Simulation summary

| Crystal | Symmetry | Functional | Result |
|---|---|---|---|
| Ag6AuBi | P-6m2 | DFT (r2SCAN) | dNN(Ag–Ag) 2.85 Å; dNN(Ag–Au) 2.97 Å; dNN(Ag–Bi) 3.00 Å |
| MgV₂O₆ | C2/c, No. 15 | r²SCAN + spin-orbit coupling | VB spin splitting 0.00 meV; spin-splitting parameter α of the valence band 0.00 eV Å; SOC-induced conduction-band spin splitting 0.00 meV; k-linear conduction-band spin-splitting coefficient 0.00 eV Å |